First-principles data

Task: estimate the B1WC result for Y2GaAlN4 (C2/m, #12) (+1% uniaxial deformation along [010]).
Answer: theoretical band gap 2.14 eV

Task: estimate the HSE06+D3(BJ) result for ordered Bi2S0.5Te2.5 (Cm, #8) (+1.5% [010]/[001] shear strain).
Answer: theoretical band gap 0.88 eV